| Compound | Symmetry | Functional | Mean distance from Se to its 12 nearest neighbours [Å] | Mean distance from Te to its 12 nearest neighbours [Å] |
|---|---|---|---|---|
| monoclinic Zr4N4TeSe | C2/m, no. 12 | DFT-r2SCAN | 3.153 | 3.167 |